{"compound": "AlCuIr2", "space_group": "P3m1", "method": "PET-OMat-S (machine-learned potential)", "incompressibility [GPa]": 207}
{"compound": "Ti2CGe MAX phase", "space_group": "P63/mmc", "system": "-1.5% uniaxial strain along [0001]", "method": "RPBE", "atomic volume [Å³/atom]": 13.7}
{"compound": "AuMgSn", "space_group": "P63mc", "method": "SevenNet-0 (machine-learned potential)", "lowest optical phonon frequency at Γ (imaginary shown as negative) [cm^-1]": 36.09}
{"compound": "In", "space_group": "I4/mmm", "method": "DFT-r2SCAN", "ρ [g cm⁻³]": 7.232, "nearest-neighbor distance averaged over all atoms [angstrom]": 3.305, "average nearest-neighbor distance around In (CN = 12) [angstrom]": 3.344, "experiment": "density = 7.3 g/cm³ (face-centred tetragonal, 293.2 K)"}
{"compound": "bcc Cr", "method": "DFT-r2SCAN", "density of states within about 0.2 eV of the Fermi energy [states/eV per atom]": 0.616, "mean Fermi speed [10⁵ m/s]": 5.673}
{"compound": "KLiTe", "space_group": "P4/nmm", "system": "uniaxial [001] strain of +2%", "method": "PET-OMat-S (machine-learned potential)", "directionally averaged lattice thermal conductivity κL at 300 K [W/m-K]": 1.700, "lattice thermal conductivity κ⊥ (normal to c) at 300 K [W/m-K]": 2.026, "lattice thermal conductivity κL along c at 300 K [W/m-K]": 1.048, "orientation-averaged phonon thermal conductivity at 300 K for isotopically pure material [W/m-K]": 1.745}
{"compound": "ordered ScSe0.75S0.25", "space_group": "Pm-3m", "method": "optB88-vdW", "remark": "doubtful: it includes the strain energy of another functional's geometry", "ΔEf [eV/atom]": -1.81}
{"compound": "CuAu-ordered GaP0.5As0.5", "space_group": "P-4m2", "system": "ε_biax = +1.5% in the (001) plane", "method": "DFT-PBEsol", "(001) out-of-plane strain [%]": -1.375}